Calculated properties

| Crystal | Space group | Case | Theory | Remark | Result |
|---|---|---|---|---|---|
| the reaction Co(CO)3(NO)* → Co(CO)2(NO)* + CO* on Si-terminated CoSi2(111) precovered with 5.4 Co per nm² | - | 1.12 nm² cell | r2SCAN+rVV10//rev-vdW-DF2 | the same calculation in rev-vdW-DF2 missed its lab check on clean surfaces' barriers; may include the slab's own magnetism; an adsorbed state may be short-lived; it may split as it lands; no saddle was found on the path; the top lies below the separated reactants or products | Ea along the proposed path (from the adsorbed reactant) -0.03 eV |
| clean GaN(10-10) | - | band of the antisymmetric deformation of CH3 bonded to Si (6 modes per cell) at the reacting site after the step SiMe3(NMe2) → SiMe3* + NMe2*, 1.0 nm² supercell | r2SCAN+rVV10 | the product may have lower forms | lowest harmonic frequency in the band 1419 cm^-1; upper end of the band's harmonic frequency range 1471 cm^-1; harmonic wavenumber for polarization perpendicular to the surface 1467 cm^-1; harmonic IR band position for light polarized parallel to the surface 1435 cm^-1 |
| cobalt (Co) | Fm-3m, cubic | unsupported Ø 0.99 nm nanowire with [110] axial orientation, made, longitudinal transport at 300 K, 18 atoms per period | r2SCAN on rescaled PBEsol geometries | not checked against measurements; a lower magnetic state may have been missed | Sharvin conductance 13.0 G₀; ballistic conductance per unit cross-sectional area 1.28 ×10¹⁵ S/m²; ballistic conductance per area normalized to the bulk value 0.985; electrical conductivity normalized to the bulk value for the same constant relaxation time 0.929; majority-spin fraction of the ballistic conductance 49 % |
| amorphous indium-gallium oxide (1:2 In:Ga) | - | Ga atom (bonded to 4 O; 3.52 Å from the defect) at interstitial H (charge +1; as a hydroxyl; nearest metals Ga at 2.4 Å, In at 2.6 Å, In at 2.7 Å, In at 3.0 Å and Ga at 3.1 Å) | LAK on r2SCAN geometries | such values missed their lab check; a learned potential made the glass | quadrupole interaction constant C_Q of the ⁷¹Ga nucleus -8.2 MHz |
| HfZrO4 | Pc | N on O's site next to Sr on Hf's site, polar orthorhombic phase, Hf and Zr in alternate (001) planes, charge +1, at a 3-fold site of O, C1 symmetry, local vibrational mode: the only one | DFT-r2SCAN | its lab check passed, but had no case like this | Δω_harm (¹⁴N → ¹⁵N at the defect N) -17.5 cm^-1; Δω_harm (¹⁶O → ¹⁸O at an O site 1.47 Å from the defect N) -14.2 cm^-1 |
| aqueous cleavage of the Ge-H bond of GeH2(GeH3)-H (a cluster model of germanium) by HF with H3O⁺ | - | 1 M pre-complexed etchant, +3 explicit H2O, direct reaction, no adduct formed | ωB97M-V/SMD//B3LYP-D4 | this method missed its lab check | ΔGRC relative to isolated reactants (T = 25 °C) 30.1 kJ mol⁻¹; free energy barrier measured from the isolated reactants at 25 °C for forming Ge–F and breaking Ge–H with 3 H transfers 134.5 kJ mol⁻¹; ΔG(separated reactants → product complex) at 25 °C 6.5 kJ mol⁻¹ |
| c-ZrO2 (100) slab in vacuum (Fm-3m, 6 cation layers) | - | double-sided H2O adsorption, 2 per side per 26 Å² cell | r2SCAN+rVV10 | not checked against measurements; the film left that phase as it relaxed, and what it became depends on the search; sensitive to the arrangement of H | effective coordination number (ECN) in cation layer 1, counting from the face with higher E_vac 7.9; effective coordination number (ECN) in cation layer 2, counting from the face with higher E_vac 6.6; effective coordination number (ECN) in cation layer 3, counting from the face with higher E_vac 7.2; effective coordination number (ECN) in cation layer 4, counting from the face with higher E_vac 7.3; effective coordination number (ECN) in cation layer 5, counting from the face with higher E_vac 6.5; effective coordination number (ECN) in cation layer 6, counting from the face with higher E_vac 7.9 |
| CH3 adsorbed on Si-terminated NiSi2(111) precovered with 5.2 CH2CHCH2 per nm² | - | 1.15 nm² cell | RPBE//rev-vdW-DF2 | the same calculation in rev-vdW-DF2 missed its lab check on clean surfaces; the surface itself rearranges; the layer has a lower arrangement that the search missed; the search may have missed a lower arrangement of the layer | E_ads (negative if bound) -1.67 eV; weakening of adsorption relative to the clean surface (positive if weaker) 0.62 eV |